Fe3 Ni2 Pd3 (space group Pmmm, no. 47); r2SCAN; site moments (Ni): 0.85 μB